CuTiCl6 (space group P-421m) by r2SCAN+U → density 2.27 g/cm³, energy above competing phases 50 meV/atom, states at Fermi level 0.07 per eV per atom
CuInGaO4 (space group P2/m) by r²SCAN → density 6.44 g/cm³, cohesive energy 4.52 eV/atom
Cs6Cr5S8 (space group Cm) by r²SCAN → density 3.72 g/cm³, energy above competing phases 12 meV/atom, cohesive energy 3.49 eV/atom
Cs2CaF4 (space group I4/mmm) by GGA-PBE → density 4.04 g/cm³, energy above competing phases -6 meV/atom, cohesive energy 4.37 eV/atom
matlockite-type EuBrF by r2SCAN+rVV10 → density 6.62 g/cm³, energy above competing phases -68 meV/atom, cohesive energy 4.91 eV/atom
Mn2O(SO4) (space group I41/amd) by r2SCAN+U → density 3.73 g/cm³
ThAs2 (space group P4/nmm) by GGA-PBE → density 8.72 g/cm³, energy above competing phases 8 meV/atom, cohesive energy 5.12 eV/atom, states at Fermi level 0.35 per eV per atom
LiAsO2 (space group C2/c) by r²SCAN → density 3.57 g/cm³, energy above competing phases 30 meV/atom, cohesive energy 4.24 eV/atom
Gd3InN (space group Pm-3m) by r²SCAN → density 8.60 g/cm³, energy above competing phases -77 meV/atom, cohesive energy 4.93 eV/atom, states at Fermi level 0.31 per eV per atom
La2RuOsSi2 (space group P-4m2) by r²SCAN → density 7.97 g/cm³, energy above competing phases -4 meV/atom, cohesive energy 6.05 eV/atom, states at Fermi level 0.72 per eV per atom
RbMo2F7 (space group I4/mmm) by r2SCAN+U → density 4.91 g/cm³, energy above competing phases 108 meV/atom
SrMg2P2 (space group I4/mmm) by LAK → density 2.90 g/cm³
PdPb2 (space group I4/mcm) by r²SCAN → density 12.20 g/cm³, energy above competing phases -4 meV/atom, cohesive energy 3.46 eV/atom, states at Fermi level 0.50 per eV per atom
K2NiPdF6 (space group R32) by r2SCAN+U → density 4.20 g/cm³, energy above competing phases 6 meV/atom
HfIrGa2 (space group Cmcm) by r²SCAN → density 12.93 g/cm³, cohesive energy 5.49 eV/atom, states at Fermi level 0.34 per eV per atom
GdScIr4 (space group F-43m) by r²SCAN → density 15.49 g/cm³, energy above competing phases 36 meV/atom, cohesive energy 6.89 eV/atom, states at Fermi level 0.50 per eV per atom